crystal & symmetry & system & functional & result \\
\hline
SrNbO3F & Cmc21 & window: 120 400 & DFT (PBEsol) & highest vibration at Γ, without the longitudinal shift 870 cm⁻¹ \\
BaHgO3 & Pm-3m & - & r2SCAN meta-GGA & density 8.47 g/cm³; energy above competing phases 206 meV/atom; cohesive energy 3.43 eV/atom; states at Fermi level 0.19 per eV per atom \\
tetragonal PdSc$_2$RuTe$_2$ & P$\bar{4}$m2, no. 115 & - & optB86b-vdW & density 7.31 g/cm³; energy above competing phases 115 meV/atom \\
hexagonal Nb$_3$AsSe$_3$ & P6$_3$/m, no. 176 & - & r2SCAN meta-GGA & formation energy -1.0 eV/atom \\
Ag3GeS3Cl & P21 & - & r2SCAN+rVV10 & density 5.08 g/cm³; energy above competing phases 34 meV/atom; cohesive energy 3.37 eV/atom \\
SbIO2F4 & C2 & - & r2SCAN+D4 & volume 16 Å³/atom \\
tetragonal SbI$_2$ & P4/nbm, no. 125 & - & r2SCAN+D4 & magnetic moment 0.0 μB/atom \\
cubic Sc$_3$BeN & Pm$\bar{3}$m, no. 221 & - & r2SCAN+rVV10 & magnetic moment 0.0 μB/atom \\
orthorhombic CsAgZnTe$_2$ & Cmme, no. 67 & - & r2SCAN+rVV10 & volume 34 Å³/atom \\
monoclinic SnGeCl$_2$F$_2$ & Pc, no. 7 & - & r2SCAN+rVV10 & density 3.85 g/cm³; energy above competing phases 21 meV/atom; cohesive energy 3.70 eV/atom \\
tetragonal Na$_2$CaTa$_2$O$_7$ & I4/mmm, no. 139 & - & r2SCAN meta-GGA & formation energy -2.9 eV/atom \\
orthorhombic BaCrSe$_2$ & Cmcm, no. 63 & - & r2SCAN meta-GGA & density-of-states mass of the electrons 1.18 mₑ; electron mass in the lightest direction 0.69 mₑ; electron mass in the heaviest direction 0.87 mₑ; electrons' distance to the next band at their edge 0.54 eV; density-of-states mass of the holes 8.87 mₑ; hole mass in the lightest direction 1.25 mₑ \\